First-principles data

(120) Fe$_2$As surface in Amm2, No. 38; DFT-r2SCAN; surface energy σ 0.64 J m-2